First-principles data

| compound | case | method | remark | reaction energy (from the separated reactants to the separated products) [eV] |
|---|---|---|---|---|
| amorphous SiO2 with 4.1 OH per nm² | reaction Mo(cht)(CO)3 → Mo(cht)(CO)2* + CO (Mo(cht)(CO)3 = tricarbonyl(cycloheptatriene)molybdenum) at a full inhibitor layer of bis(dimethylamino)dimethylsilane (bound by SiMe2(NMe2)2 + H* → SiC4H12N* + C2H7N; 2.1 per nm²), less one molecule per cell,, 1.45 nm² cell | r2SCAN+rVV10 | not checked against measurements; one patch of a glass that a learned potential made; the reference layer relaxed to a lower form; the separated products may be too high; the slab has a lower form | 1.44 |